First-principles data

At the r2SCAN+rVV10 level, C16H18RuS2 (P-1) shows a m_e* of 3.50 mₑ.